With r²SCAN+rVV10, we obtain for a surface N atom (bonded to 3 Ga, and to Ga of the adsorbate; 1.7 Å below the adsorbate-free surface's top heavy atom) beside the adsorbed product of the step N-GaMe2* + NH3 → N-GaMe(NH2)* + CH4 (earlier: GaMe3 binds at N-H and loses Me as CH4) on GaN(101̄0) fully covered with Ga-NH₂ and N-H groups (one NH₂ per top Ga, one H per top N) (coverage 1.01 per nm²) (remark: the product may have lower forms) a minimum bond distance r_min(N–Ga) of 1.93 Å, a max. N-Ga bond distance of 1.95 Å and a surface–adsorbate N–Ga bond length of 1.97 Å.
With HSE, we obtain for Be on B's site next to Be on B's site in h-BN [P63/mmc] (at the measured lattice, charge 0, spin 1, about C1 symmetry, nucleus: B with 3 N at 1.44 to 1.46 Å, 3.97 Å from the atom with the most spin) a ¹¹B nuclear quadrupole coupling eQV_zz/h of 3.74 MHz, a nuclear quadrupole coupling asymmetry η of 0.14, a site spin magnetisation (Voronoi-cell integration) of -0.006 electrons, a local s-channel spin population (PAW-sphere projection) of -0.004 electrons and a site-projected net spin of p character (PAW sphere) of -0.014 electrons.
Calculations on Al(C₂H₅)Cl₂* on Al/Ru-terminated RuAl(110) with RPBE//rev-vdW-DF2 (remark: the same calculation in rev-vdW-DF2 missed its lab check) yield an adsorption energy E_ads (negative = bound) of -1.05 eV and a reaction energy to form it from solid aluminum and gaseous CH₄, HCl and H₂ of -1.55 eV.
With DD-PBE0 on HSE06 geometries, we obtain for the titanium–nitrogen complex (Ti_{Zr}–N_{O}) in monoclinic zirconia (charge 0, spin 1/2, on the O site with 3 Zr at a mean 2.09 Å, about C1 symmetry, nucleus: Zr with 6 O at 2.03 to 2.28 Å and 1 N at 2.24 Å, 2.24 Å from the atom with the most spin) (remark: not checked against measurements; this charge is never the stable one) a quadrupolar coupling constant of ⁹¹Zr of -28.1 MHz.
With rev-vdW-DF2, we obtain for the inward-diffusion transition state of S at the stepped Ru(101̄5) surface (1.0 S atoms/nm², between its most stable site on the surface and that up to 2.15 Å deep) (remark: the saddle leads to a state with a displaced host atom) a maximal displacement magnitude among host atoms of 2.28 Å and a strain energy in the host matrix of 4.26 eV.
Calculations on a C atom (bonded to H, O and 2 C) of intact adsorbed AlMe2(OiPr) on clean monoclinic HfO₂(001) surface (coverage 0.95 per nm²) with r²SCAN ΔSCF on r²SCAN+rVV10 geometries (remark: not checked against measurements; the surface is metastable, as it has a lower form; at best metastable, as a reacted form is lower; a bond of the surface opens) yield an EB(C 1s) − EB(C 1s of C bonded to H, O and 2 C in gaseous AlMe2(OiPr)) of 0.22 eV, an initial-state part of the C 1s shift (relative to C bonded to H, O and 2 C in gaseous AlMe2(OiPr)) of 1.35 eV and a C 1s final-state (relaxation) shift relative to C bonded to H, O and 2 C in gas-phase DMAI of -1.13 eV.
With RPA@PBEsol//r²SCAN+rVV10, we obtain for the reaction O(surface) + H2S(g) → S(surface) + H2O(g) on initially bare tetragonal SrTiO3(001), SrO-ended, after replacing 0.8 O per nm² by S (1.21 nm² cell) (remark: not checked against measurements) a mean reaction energy between zero coverage and this coverage of -1.36 eV.
Calculations on a substitutional cadmium impurity at the germanium site in rutile germanium dioxide (in its lowest form at each charge) with r²SCAN (remark: not checked against measurements) yield a charge-state transition level (−1/−2) referenced to the VBM of 0.92 eV, a pressure coefficient of the (-1/-2) transition level relative to the valence band maximum of 15 meV/GPa and a pressure dependence of the (-1/-2) level depth below EC, d(EC − ET)/dP of 36 meV/GPa.
Calculations on a substitutional technetium impurity at the gallium site in IGZO [No. 10] (Ga and Zn ordered in rows, charge 0, spin 2, about Cs symmetry, nucleus: Tc with 5 O at 2.00 to 2.20 Å, part of the defect and with the most spin) with DD-PBE0 on HSE06 geometries (remark: not checked against measurements) yield a ⁹⁹Tc nuclear quadrupole coupling constant (NQCC), eQV_zz/h of 15.5 MHz.
With HSE06 (relaxed in HSE06), we obtain for H interstitial in amorphous In-Sn-Zn-O (In:Sn:Zn = 3:1:2) (145-atom sample no. 5) (remark: a learned potential made the glass; not checked against measurements; the RPA puts such levels lower in energy) a (+1/-1) CTL below the CBM (minimum-energy site for each charge, hydridic H only at -1) of -1.31 eV and a +1/-1 transition level depth below the conduction band edge, from the global-minimum site of each charge state of -0.86 eV.
Calculations on the aluminum–aluminum complex (Al_{Zr}–Al_{Zr}) in ordered Hf₀.₅Zr₀.₅O₂ [No. 7] (polar orthorhombic phase, Hf and Zr in alternate (001) planes, charge -1, spin 1/2, about C1 symmetry, nucleus: Al with 6 O at 1.87 to 2.04 Å, part of the defect, 1.87 Å from the atom with the most spin) with HSE (remark: this charge is never the stable one) yield a ²⁷Al quadrupolar coupling constant of -5.44 MHz, a nuclear quadrupole coupling asymmetry η of 0.66, a site spin magnetisation (Voronoi-cell integration) of -0.009 electrons, a local s-channel spin population (PAW-sphere projection) of -0.003 electrons, a site-projected net spin of p character (PAW sphere) of -0.005 electrons and an atomic d spin population ρd (PAW sphere) of -0.001 electrons.
Calculations on an ordered monolayer of the aminosilane C16H34F3NSi (O-H* + R-SiMe2(NMe2) → O-SiMe2R* + HNMe2, R = 12,12,12-trifluorododecyl) on hydroxyl-covered (0001) plane of α-phase Al₂O₃ with 15.3 × 10¹⁴ bridging OH groups per cm² (3.41 molecules per nm², 2 per cell) with r²SCAN+rVV10 on rev-vdW-DF2 geometries (remark: not checked against measurements) yield a monolayer formation energy per molecule from the uncoated substrate and the vapor (negative values favorable) of -0.31 eV.
With r²SCAN+rVV10, we obtain for the near-interface indium dangling bond (backed by two phosphorus atoms and one oxygen atom) in a stack of Al₂O₃ on indium-terminated InP(001) (0.4 Å into the InP from interface 2, the lower cation-terminated (001) face of InP against Al2O3, total charge 0, reaction: In-H + H2O → In-OH + H2) (remark: one path at one site in one model; an end point may not be fully relaxed; not checked against measurements) a back-reaction barrier, Eb,rev of 1.23 eV.
Calculations on a substitutional cobalt impurity at the oxygen site in iridium oxide [No. 136] (rich limits set by the pure elements or spontaneous vacancies, ignoring other compounds) with PBEsol on r²SCAN geometries (remark: not checked against measurements) yield a Co impurity formation energy in the Ir-rich limit, referenced to bulk Co of 3.83 eV and a Co impurity formation energy in the O-rich limit, referenced to bulk Co of 5.16 eV.
With r²SCAN ΔSCF on HSE06 geometries, we obtain for an N atom (bonded to 1 H at 1.03 Å, 2 Si at 1.84 to 2.10 Å and 1 Ga at 2.03 Å; 3.4 Å from the defect's centre; 1.3 Å into the amorphous Si3N4 from the interface at the metal face (0001) of Al0.25Ga0.75N) at a Ga dangling bond (backed by three N) (charge -1; 0.5 Å into the Al0.25Ga0.75N from the interface at the metal face (0001) of Al0.25Ga0.75N) in a stack of Si₃N₄/Al₀.₂₅Ga₀.₇₅N (polar faces) (remark: atoms' shifts narrowly missed their lab check; one small model of the interface; the defect has rebonded away from its first site) a ΔBE (N 1s, same atom, with defect minus without) of -1.09 eV.
Calculations on a Zn atom (with a share of the trapped electrons; neighbours O at 1.94, 2.10 and 2.13 Å; nearest metal Zn at 2.38 Å; 1.65 Å from the defect) at an O vacancy (charge 0; the missing O was bonded to 4 Zn; nearest metals Zn at 1.6 Å, Zn at 1.7 Å, Zn at 1.9 Å, Zn at 2.4 Å and Zn at 3.1 Å) in a-Ga-Zn-O (cation ratio Ga:Zn = 1:5) with r²SCAN (remark: such values missed their lab check; a learned potential made the glass) yield a ⁶⁷Zn C_Q of -24.3 MHz and an asymmetry parameter of the nuclear quadrupole interaction of 0.71.
With HSE06-D3(BJ) on r²SCAN+rVV10 geometries, we obtain for an antiparallel bilayer of H-WTe2 on HfS2 in AbC CbC stacking (sites lettered from the bottom, anions in capitals, strained to a common lattice) (remark: not checked against measurements; rough, as the gap is nearly or fully closed) an electrostatic potential offset between vacuum plateaus (top minus bottom) of 156.3 mV.
Calculations on one H2O molecule in SnO₂ with an amorphous structure (at one cell's lowest site, centred 1.99 Å from the nearest atom of the undisturbed glass, closest contact H to O 1.45 Å, at rest) with r²SCAN+rVV10 (remark: a learned potential made the glass; for the intact gas, which may also react with the glass) yield a guest harm. vib. freq. (7th highest, glass fixed) of 460 cm-1, a guest harm. vib. freq. (8th highest, glass fixed) of 310 cm-1 and a guest harm. vib. freq. (9th highest, glass fixed) of 290 cm-1.
With r²SCAN, we obtain for an O atom (bonded to 1 In, 1 Ga and 1 Zn; 3.88 Å from the defect) at interstitial H (charge -1; as H on metal; nearest metals In at 1.9 Å, In at 2.0 Å, Zn at 2.3 Å, Zn at 2.8 Å and In at 3.2 Å) in In-Ga-Zn oxide (amorphous, 3:1:2 metal atomic ratio) (remark: such values missed their lab check; a learned potential made the glass; usually not the lowest form at this charge) a ¹⁷O C_Q of 4.27 MHz and an asymmetry parameter of the nuclear quadrupole interaction of 0.38.
Calculations on diffusion of interstitial bromine in Ni₂Al₃ [No. 164] (at rest Br takes a site of Ni and pushes that atom out) with RPBE on rescaled r²SCAN geometries (remark: not checked against measurements; the lowest interstitial has a host atom off its site, which may take a high barrier to reach; reaching this path from the most stable site may cost more) yield an activation barrier for 3D migration neglecting zero-point vibrational energy of 2.51 eV and an activation energy for three-dimensional migration including r2SCAN zero-point energy of 2.50 eV.
With r²SCAN on HSE06 geometries, we obtain for the titanium–germanium complex (Ti_{Al}–Ge_{Al}) in aluminum nitride (charge +1, spin 1/2, about Cs symmetry, nucleus: Al with 4 N at 1.88 to 1.91 Å, 3.02 Å from the atom with the most spin) a ²⁷Al quadrupolar coupling constant of -2.18 MHz and a site spin magnetisation (Voronoi-cell integration) of 0.005 electrons.
With DD-r²SCAN, we obtain for a substitutional gold impurity at the gallium site in monoclinic gallium oxide (on the Ga site with 6 O neighbours at a mean 2.00 Å, net spin 0 μB at charge +2 and 1 μB at charge +1) (remark: such values missed their lab check) a structural relaxation energy of the q = +2 state from the atomic positions of the q = +1 state of 1.37 eV, a mean number of phonons emitted (Huang–Rhys factor) on relaxing in charge state +2 from the charge +1 geometry of 25, an effective phonon energy at charge +2, +2/+1 configuration coordinate of 50 meV, a structural relaxation energy of the q = +1 state from the atomic positions of the q = +2 state of 1.38 eV, a mean number of phonons emitted (Huang–Rhys factor) on relaxing in charge state +1 from the charge +2 geometry of 31 and an effective phonon energy at charge +1, +2/+1 configuration coordinate of 40 meV.
With harmonic transition-state theory on rev-vdW-DF2, we obtain for the reaction SiH₂Cl₂* → SiHCl₂* + H* on Ru/Si-terminated CsCl-type RuSi(110) with 16.5 Ru per nm² preadsorbed (0.97 nm² cell) (remark: this method missed its lab check on clean surfaces' barriers; the surface itself rearranges; the program warned about an electronic state; no saddle was found on the path; further bonds break past the saddle) a log10 of the reactive sticking coefficient at 300 °C of 0.0.
Calculations on an O vacancy with added H near the Al₂O₃/As-terminated In₀.₅Ga₀.₅As(001) interface (1.8 Å into the amorphous Al2O3 from interface 1, the upper As-terminated (001) face of In0.5Ga0.5As against Al2O3) with HISS (remark: one site in one model; not checked against measurements) yield a binding energy of H relative to a free H atom (positive if bound), charge state 0 before and after binding of 2.41 eV, a binding energy of H relative to a free H atom (positive if bound), charge state -1 before and after binding of 3.33 eV, an energy cost of removing the bound H as a free atom with the Fermi energy at the valence band edge Ev of In₀.₅Ga₀.₅As of 3.26 eV, a binding energy with respect to free atomic hydrogen for a mid-gap Fermi level in In₀.₅Ga₀.₅As (positive means favourable) of 2.84 eV and a H binding energy Eb (free-atom reference, positive if bound, EF at the In₀.₅Ga₀.₅As CBM) of 2.71 eV.
With ωB97M-V/C-PCM//B3LYP-D4, we obtain for the aqueous WO₂(OH)-OWO₂OH + HF reaction (W–O cleavage, WO₃ cluster model) (6 further explicit waters, etchant at 1 mol/L, a path on which the metal first binds the new group) (remark: this method missed its lab check; the change with temperature is unreliable; the metal has fewer neighbors than in many solids, so may react far more easily than its film; the metal may hold too few waters; ωB97M-V's barriers on metals are below measured ones; forms with a further bridge, which can be much lower, were left out) a log10 of the Eyring rate constant per bond (s⁻¹) at 80 °C and 1 M etchant of 2.0.
Calculations on Si₃H₈/RhSi(011) (MnP-type, b < a < c setting, Si-terminated) with 8.8 Cl/nm² preadsorbed (1.58 nm² cell) with optB88-vdW//rev-vdW-DF2 (remark: the same calculation in rev-vdW-DF2 missed its lab check on clean surfaces) yield an adsorption energy E_ads (negative = bound) of -0.56 eV.
With r²SCAN, we obtain for an O atom (bonded to 4 In; 3.11 Å from the defect) at interstitial H (charge +1; as a hydroxyl; nearest metals In at 2.6 Å, In at 2.6 Å, In at 2.6 Å, In at 2.8 Å and Zn at 2.8 Å) in a-In-Zn-O (cation ratio In:Zn = 5:1) (remark: such values missed their lab check; a learned potential made the glass; includes a lasting rearrangement of the glass) a ¹⁷O C_Q of 2.84 MHz and an asymmetry parameter of the nuclear quadrupole interaction of 0.20.
With r²SCAN, we obtain for the vacancy–fluorine complex (V_{In}–F_{O}) in bixbyite indium oxide (on the In site with 6 O neighbours at a mean 2.19 Å, net spin 1 μB at charge +1 and 0 μB at charge 0) (remark: one charge is never the lowest (negative U); a lower electronic state was found; the host also self-traps holes; from an extrapolated curve; such barriers missed their lab check, and real ones can be far lower) a classical activation energy for hole capture at charge 0, from the CC diagram of 0.00 eV.
Calculations on molybdenum interstitial in amorphous TeO₂ (charge 0, mean over cells' lowest sites) with r²SCAN+rVV10 on r²SCAN geometries (remark: not checked against measurements; a learned potential made the glass) yield a solution energy with respect to elemental bulk Mo of -2.03 eV and a solution energy relative to an isolated Mo atom of -8.01 eV.
Calculations on dissolved Zr in Al3Sc [Pm-3m] (rich limits set by the pure elements or spontaneous vacancies, ignoring other compounds) with PBEsol on r²SCAN geometries (remark: the same calculation in r2SCAN missed its lab check; this route is in doubt) yield a Q (V_Al mechanism, equilibrium, Al-rich, from the most stable site) of 5.68 eV and an activation energy for Al-vacancy-mediated diffusion at equilibrium under Sc-rich conditions, referenced to the most stable site of 2.52 eV.
Calculations on GaSb [F-43m] (in compression along [111], other stresses relaxed) with r²SCAN (remark: past the first instability in r2SCAN) yield a bond distance r_Ga–Sb (bond stretched most by the load, compressive strain 16%) of 2.658 Å, a bond distance r_Ga–Sb (bond stretched most by the load, compressive strain 18%) of 2.665 Å and a bond distance r_Ga–Sb (bond stretched most by the load, compressive strain 20%) of 2.680 Å.
With r²SCAN, we obtain for Ca at the Cu/β-Si₃N₄ coincidence phase boundary, (111) plane of Cu against (0001) plane of β-Si₃N₄ (one solute atom per 0.50 nm², matched at 9:1 surface cells, rotated by 0°, Si3N4 strained by -0.3% and -0.3%) (remark: this method missed its lab check; an idealized interface, with no sites tried inside the Si3N4; the conductor would break within itself first; the fracture surfaces are metastable) a Rice-Wang change in work of separation per solute atom, solute on the Cu fracture surface (negative if embrittling) of -1.21 eV and a change in the Griffith work of interfacial separation due to the solute (solute on the Cu fracture surface) of -0.39 J/m².